Calculated properties

Q: What does CHGNet 0.3.0 (machine-learned potential) give for AlGa₂N₃ (space group No. 119)?
A: The volume is 11.3 Å³ per atom.